[CHGNet 0.3.0 (machine-learned potential)] MgCu2O3 [Pmmn], +1.5% biaxial strain in the (001) plane: total energy per atom referenced to zero strain = 2.768 meV atom⁻¹, average in-plane stress (tensile positive) = 2.820 GPa
[EAM (force field)] Pt2NiCu9 [P4/mmm], -2% (110) biaxial strain: total energy per atom referenced to zero strain = 8.429 meV atom⁻¹, average in-plane stress (tensile positive) = -5.933 GPa
[PET-OMat-S (machine-learned potential)] Mn5Fe5B4Si2 [Cm], -3% biaxial strain in the (001) plane: total energy per atom referenced to zero strain = 21.65 meV atom⁻¹, average in-plane stress (tensile positive) = -11.95 GPa
[PET-OMAD-S (machine-learned potential)] WMo2N3 [Cmc21], +1.5% biaxial strain in the (001) plane, other dimensions held: total energy per atom referenced to zero strain = 10.29 meV atom⁻¹, average in-plane stress (tensile positive) = 10.86 GPa
[MEAM (force field)] MnNi [Amm2], +3% uniaxial strain along [010], other dimensions held: total energy per atom referenced to zero strain = 7.589 meV atom⁻¹, uniaxial tensile stress (negative in compression) = 6.550 GPa
[PET-OMat-S+D3(BJ) (machine-learned potential)] lithium manganese(III) oxide [Pmmn], +0.5% (010) biaxial strain: total energy per atom referenced to zero strain = 0.417 meV atom⁻¹, average in-plane stress (tensile positive) = 1.364 GPa
[PET-OMat-S (machine-learned potential)] TiZn2 [P63/mmc], -0.5% uniaxial strain along [11-20]: total energy per atom referenced to zero strain = 0.199 meV atom⁻¹, uniaxial tensile stress (negative in compression) = -0.818 GPa
[PET-OMat-S (machine-learned potential)] LiAgTa2O6 [R32], -1.5% (0001) biaxial strain: total energy per atom referenced to zero strain = 4.003 meV atom⁻¹, average in-plane stress (tensile positive) = -3.703 GPa
[EAM (force field)] CoPt3Ni2Cu6 [Pmm2], -2.4% biaxial strain in the (100) plane: total energy per atom referenced to zero strain = 10.45 meV atom⁻¹, average in-plane stress (tensile positive) = -5.819 GPa
[PET-OMAD-S (machine-learned potential)] TiHfCN [Cm], +0.75% uniaxial strain parallel to [010]: total energy per atom referenced to zero strain = 0.746 meV atom⁻¹, uniaxial tensile stress (negative in compression) = 2.937 GPa
[PET-OMAD-S (machine-learned potential)] ordered Mg0.25Cd0.25Zn0.5O [Pm], ε = +3.6% along [010], all other strain components zero: total energy per atom referenced to zero strain = 8.303 meV atom⁻¹, uniaxial tensile stress (negative in compression) = 5.652 GPa
[GGA-PBEsol] ordered CoGe0.5Si0.5 [P2_1], +2.4% uniaxial strain parallel to [001]: total energy per atom referenced to zero strain = 4.518 meV atom⁻¹, uniaxial tensile stress (negative in compression) = 5.162 GPa
[rev-vdW-DF2] Ge2BiSb3Te8 [R3m], +0.75% (0001) biaxial strain: total energy per atom referenced to zero strain = 0.714 meV atom⁻¹, average in-plane stress (tensile positive) = 0.503 GPa
[GGA-PBE] Ga3ScO6 [Cm], (001) in-plane biaxial strain of -3.6%, no out-of-plane cell relaxation: total energy per atom referenced to zero strain = 33.90 meV atom⁻¹, average in-plane stress (tensile positive) = -13.72 GPa
[Stillinger-Weber (force field)] ZnCdSSe [Pm], +2% uniaxial strain along [010], other dimensions held: total energy per atom referenced to zero strain = 3.521 meV atom⁻¹, uniaxial tensile stress (negative in compression) = 2.369 GPa
[GFN1-xTB (tight binding)] ordered InP0.4As0.6 [R3m], +0.75% (11-20) biaxial strain: total energy per atom referenced to zero strain = 0.813 meV atom⁻¹, average in-plane stress (tensile positive) = 0.642 GPa